Simulation summary

HSE06 run on SiTe2, sheet finished: electron affinity = 3.44 eV
r2SCAN+SOC run on RhPd [P3m1] finished: density of states within about 0.2 eV of the Fermi level = 1.646 states/eV per atom, mean Fermi velocity = 2.758 10⁵ m/s
PBEsol+DMFT run on Cu3Au-type VPt3 finished: largest lasting moment of a d shell in the paramagnet = 1.341 μB, largest instantaneous moment of a d shell = 2.212 μB
evGW0@r2SCAN run on ordered In0.5Al0.5As [P3m1] finished: calculated band gap = 1.53 eV